* a-InGaZnO (In:Ga:Zn = 4:2:3), Zn atom (neighbours O at 1.97, 1.98, 2.15 and 2.20 Å; nearest metal In at 3.06 Å; 2.03 Å from the defect) at an O vacancy (charge +1; the missing O was bonded to 3 In and 1 Zn; nearest metals Zn at 2.0 Å, In at 2.1 Å, In at 2.6 Å, In at 3.1 Å and Zn at 3.6 Å): DFT-r2SCAN (remark: not checked against measurements; a learned potential made the glass; it may ionize in a larger cell; the isotropic part lacks core polarization; this form is never the stable one in HSE06) isotropic ⁶⁷Zn hyperfine coupling 79.9 MHz, principal ⁶⁷Zn hyperfine value (smallest in size) 77.5 MHz, principal ⁶⁷Zn hyperfine value (middle in size) 78.4 MHz, principal ⁶⁷Zn hyperfine value (largest in size) 83.8 MHz